First-principles data

When the recoil ejection of AlF from the surface of fluorinated α-Al2O3(0001), with 5.1 terminal F and 5.1 bridging F per nm² (kick along the outward normal to the group AlF as a whole, which has 2 Al-O and 1 Al-F bonds to the surface and whose Al lies 1.61 Å below the highest atom, 1.37 nm² cell at 0 K, one trajectory after a recoil of 14.15 eV) is calculated with r2SCAN molecular dynamics, the max. AlF restoring force is 7.45 eV/Å, the vertical displacement of AlF at maximum force is 0.940 Å, the emission angle θ with respect to the surface normal as the AlF comes clear is 18 °, the translational kinetic energy of AlF parallel to the surface at the moment of escape is 0.20 eV, the rotational and vibrational kinetic energy of AlF on leaving the surface is 0.18 eV and the total kinetic energy of the slab atoms at the moment the AlF comes clear is 0.99 eV.